Calculated properties

Task: estimate the r²SCAN on HSE06 geometries result for the magnesium–beryllium complex (Mg_Al–Be_Al) in w-AlN (charge -1, spin 1/2, about Cs symmetry).
Answer: total spin population on the Al atoms 0.00 electrons, total spin population on the Be atoms -0.01 electrons, total spin population on the Mg atoms 0.03 electrons and total spin population on the N atoms 0.97 electrons

Task: estimate the HSE06 hybrid DFT result for the lanthanum–carbon complex (La_Al–C_Al) in α-Al2O3 (#167) (charge -2, spin 1/2, about C1 symmetry).
Answer: total spin population on the Al atoms 0.04 electrons, total spin population on the C atoms 0.72 electrons, total spin population on the La atoms 0.01 electrons and total spin population on the O atoms 0.23 electrons